Calculated properties

When hexagonal BaFe2Al9 (P6/mmm) is calculated with r2SCAN, the largest sphere-integrated spin magnetic moment is 1.19 μB.
We ran r²SCAN+rVV10 on monoclinic C3H7N3O4S (P2_1/c) and found that its calculated energy band gap is 5.22 eV.
We ran HSE06 on rhombohedral chromic sulphate (R-3) and found that its calculated direct gap E_g^dir is 4.87 eV.
We ran r²SCAN+rVV10 shifted to the HSE06 gap on monoclinic Ag2CdGeTeSe3 (Cm) and found that its calculated energy difference ΔE (absorption onset minus band gap) is 0.05 eV, its optical absorption edge at 10 μm⁻¹ (direct transitions only) is 1.90 eV, its direct optical absorption coefficient α at λ = 589 nm is 12 per μm and its maximum theoretical PV efficiency for a 0.5-micrometer-thick absorber (direct absorption only) is 21.8 %.
When Sc3CuS (Cmcm) is calculated with r2SCAN, the elastic modulus c11 is 140 GPa, the elastic modulus c12 is 71.1 GPa, the elastic modulus c13 is 46.8 GPa, the elastic modulus c22 is 117 GPa, the elastic modulus c23 is 61.8 GPa and the elastic modulus c33 is 161 GPa.
We ran r2SCAN on monoclinic CuAlTeSe (Cc) and found that its magnitude of the Al quadrupole coupling constant is 0.692 MHz, its highest NQR transition frequency for Al is 0.204 MHz, its principal component of the electric field gradient at the tellurium site is -19.6 ×10²¹ V/m², its η of the EFG at Te is 0.68, its principal component of the electric field gradient at the selenium site is -10.1 ×10²¹ V/m² and its η of the EFG at Se is 0.98.
When orthorhombic Ba2ZrOSe3 (Immm) is calculated with r²SCAN+rVV10, the energy separation ΔE to the next valence band is 0.27 eV.
When Cs2SnTe4 (Pnma) is calculated with r²SCAN+rVV10, the compression modulus is 16 GPa.
When hexagonal CaAlSi (P6_3/mmc) is calculated with r2SCAN, the unscreened free-electron (Drude) plasma energy is 3.07 eV, the minimum principal-axis bare plasma energy ħω_p,min is 2.43 eV, the lowest plasmon frequency is 13.87 eV, the solar energy absorption of an opaque layer is 54 %, the T_lum (film thickness 10 nm) is 34 % and the spectral width of the indefinite-permittivity range is 0.15 eV.
When orthorhombic niobium dioxide bromide (Pnma) is calculated with r²SCAN with spin–orbit coupling, the SOC-induced valence-band spin splitting is 0.00 meV, the α (VB spin splitting) is 0.00 eV Å, the CB spin splitting is 0.00 meV and the spin-splitting parameter α of the conduction band is 0.00 eV Å.
We ran r²SCAN+rVV10 on Ag2ZnI4 (Pmn21) and found that its average QTAIM atomic volume of Ag is 25.0 Å^3, its average QTAIM atomic volume of Zn is 15.5 Å^3 and its average QTAIM atomic volume of I is 44.3 Å^3.
We ran r2SCAN on TbRh4B4 (P42/nmc) and found that its volume per atom is 11.6 Å^3/atom.
We ran r²SCAN+rVV10 on triclinic C7H11NO4S (P-1) and found that its N 2p orbital occupancy per atom is 4.0, its centroid of the occupied N 2p PDOS (E_VBM = 0) is -7.09 eV, its S 3p orbital occupancy per atom is 1.4 and its centroid of the occupied S 3p PDOS (E_VBM = 0) is -6.30 eV.
We ran r2SCAN on monoclinic Ti4NbN5 (C2/m) and found that its reflection dip wavelength λ_dip is 400 nm and its reflectance at the dip is 15 %.
We ran r²SCAN shifted to the HSE06 gap on tetragonal Cs3YF6 (I4/mmm) and found that its n(0) is 1.45, its ε_inf is 2.10, its RI at 589 nm is 1.46, its Δn (long-wavelength limit) is 0.006, its Δn(589 nm) is 0.006 and its Abbe number is 81.
We ran r2SCAN on tetragonal Ti4Ru5Zn (P4/mmm) and found that its Ti–Ru nearest-neighbor distance is 2.57 angstrom and its Ru–Zn nearest-neighbor distance is 2.65 angstrom.